## α-GaN, B_Ga–In_Ga
HSE06 hybrid DFT results
net spin magnetic moment m_s at defect charge +1: 1 μB
net spin magnetic moment m_s at defect charge 0: 0 μB

## MgNa₆S₄ (space group P6₃mc, no. 186), Cl_S center, site 6c at 0.19 0.81 0.6
HSE06 hybrid DFT results
(+1/0) defect level above the top of the valence band: 3.49 eV
donor ionization energy (+1/0): 0.07 eV

## orthorhombic PSi (space group Cmc2₁, no. 36), S_P center, site 4a at 0 0.0 0.64, in the growth that favours it most
r²SCAN+rVV10 with HSE06 band edges results
formation energy with the Fermi level at midgap: 0.97 eV

## BaCoO₅Tm₂ (001) (space group Pnma, no. 62), Co-terminated, with 2 O beneath
r²SCAN+U results
surface energy: 1.43 J m-2